First-principles data

Formula  System  Theory  Remark  Result
dissociation of adsorbed CH3CHOH into adsorbed CH3CHO and H on Ir(111)  -  r²SCAN+rVV10//rev-vdW-DF2  not checked against measurements  reaction energy (each species adsorbed separately) -0.05 eV
splitting of adsorbed CH3CH2CH2 into adsorbed CH3CH2CH and one hydrogen adatom on the nitrogen-terminated (10-11) plane of epsilon-phase TaN  -  r²SCAN+rVV10//rev-vdW-DF2  not checked against measurements  reaction energy (each species adsorbed separately) -0.54 eV
elementary step AlH(CH3)Cl* → Al(CH3)Cl* + H* at the Al/Co-terminated (110) surface of CoAl  -  optB88-vdW//rev-vdW-DF2  this method puts whole depositions too far uphill  reaction energy (each species adsorbed separately) -0.11 eV
bare W(110)  reaction [S]* + Hf(NEtMe)4 → NEtMe* + [S]Hf(NEtMe)3* (Hf(NEtMe)4 = tetrakis(ethylmethylamido)hafnium) at a full inhibitor layer of butanethiol (bound by BuSH → C4H9* + S* + ½ H2; 2.7 per nm²), 1.48 nm² cell  rev-vdW-DF2//r²SCAN+rVV10  not checked against measurements  reaction energy (from the separated reactants to the adsorbed products) -0.23 eV; reaction energy (from the separated reactants to the separated products) 4.02 eV